With r2SCAN, we obtain for the (100) surface of BaYb2NiO5 (space group Immm) (3.7 Å film) (remark: doubtful: the cell isn't fully relaxed) a specific surface energy of 1.3 J m-2.
Calculations on Y3Cu4Zn2 (010) (space group C2/m) (6.4 Å film) with r2SCAN yield a specific surface energy of 1.4 J m-2.
With HSE06, we obtain for TaW (110) (space group Fd-3m) (9.1 Å film) (remark: doubtful: it includes the strain energy of another functional's geometry) a specific surface energy of 3.1 J m-2.
With SOGGA, we obtain for Ag2InGaSe2Te2 (100) (space group C2) (15.6 Å film) (remark: doubtful: it includes the strain energy of another functional's geometry) a specific surface energy of 0.5 J m-2.
Calculations on CsCrTe2 (11-20) (space group R-3m) (4.1 Å film) with r2SCAN yield a specific surface energy of 0.2 J m-2.
With PBEsol, we obtain for TiV2Mo (110) (space group Fm-3m) (4.3 Å film) a specific surface energy of 2.4 J m-2.
Calculations on Ni2AuCuSn4 (10-10) (space group P-3m1) (7.0 Å film) with r2SCAN yield a specific surface energy of 1.0 J m-2.
Calculations on MgCd2STe2 (010) (space group Imm2) (13.2 Å film) with HSE06 yield a specific surface energy of 0.2 J m-2.